DFT results

With r2SCAN, we obtain for a P-for-Si substitution next to a N monovacancy in beta-Si₃N₄ [P6₃/m] (0 charge state, on the nitrogen site with 3 silicon neighbors between 1.73 and 1.74 Å) (remark: such values missed their lab check) an initial-state ΔBE(N 1s) vs. defect-free crystal (single atom at r = 3.7 Å from defect center) of -0.27 eV and an initial-state ΔBE(N 1s) vs. defect-free crystal (single atom at r = 3.8 Å from defect center) of -0.41 eV.

With r2SCAN, we obtain for an interstitial C atom in w-AlN (defect charge of -2) (remark: such values missed their lab check) an initial-state ΔBE(N 1s) vs. defect-free crystal (single atom at r = 1.5 Å from defect center) of -2.19 eV, an initial-state ΔBE(N 1s) vs. defect-free crystal (single atom at r = 2.6 Å from defect center) of -1.46 eV, a N 1s ΔBE (initial state, defective minus perfect crystal, 2-atom average at 2.8 Å from the defect center) of -1.55 eV, a N 1s ΔBE (initial state, defective minus perfect crystal, 2-atom average at 3.1 Å from the defect center) of -0.95 eV and a N 1s ΔBE (initial state, defective minus perfect crystal, 2-atom average at 3.2 Å from the defect center) of -0.86 eV.

Calculations on an interstitial F atom next to an interstitial H atom in α-GaN (defect charge of 0) with r2SCAN (remark: such values missed their lab check) yield an initial-state ΔBE(N 1s) vs. defect-free crystal (single atom at r = 1.5 Å from defect center) of 0.03 eV, a N 1s ΔBE (initial state, defective minus perfect crystal, 2-atom average at 2.6 Å from the defect center) of -0.29 eV, a N 1s BE(defective) − BE(pristine), initial state only, 2-atom mean for the lower-valued of 2 kinds of site at 2.9 Å from the defect centre of -0.19 eV, an initial-state N 1s core-level binding energy shift relative to the pristine crystal for an atom 2.9 Å from the defect center (higher value of 2 inequivalent site types at that distance) of 0.38 eV, an initial-state ΔBE(N 1s) vs. defect-free crystal (single atom at r = 3.6 Å from defect center) of -0.20 eV and an initial-state ΔBE(N 1s) vs. defect-free crystal (single atom at r = 4.4 Å from defect center) of 0.22 eV.